Calculated properties

| Crystal | System | Functional | Remark | Cl 2p3/2 BE (vs. E_vac of the adsorbate-free surface, one-point calibration to experiment) [eV] |
|---|---|---|---|---|
| hydroxylated (1̄11) surface of monoclinic HfO₂ with 2.3 terminal and 2.3 bridging OH groups per nm² | Cl atom (bonded to Sn, and to Hf of the surface; Cl-Sn 2.37 Å, Cl-surface Hf 2.92 Å) of intact adsorbed SnCl4, θ = 0.76 nm⁻² | PBEsol ΔSCF on r2SCAN+rVV10 geometries | its lab check passed, but had no case like this; a bond of the surface opens | 204.62 |